Calculated properties

Crystal, Symmetry, Case, Functional, Remark, Result
Rh2ZnGe, P4/mmm, "(110) face, 8.5 Å thick", BEEF-vdW, doubtful: it includes the strain energy of another functional's geometry, surface energy 1.07 J/m2
MgCu2O3, Pmmn, "F substituting for O (4-fold site), 1 in 24", r2SCAN+rVV10, -, density of states within about 0.4 eV of the Fermi level 0.369 states/eV per atom
TaO, Pm-3m, "(110) face, 15.8 Å thick", LDA, doubtful: it includes the strain energy of another functional's geometry, surface energy 3.10 J/m2
La3ScO6, R-3, -, DD-RSH-CAM, -, calculated widest gap near the Fermi level 6.931 eV; calculated gap between filled and empty levels 6.931 eV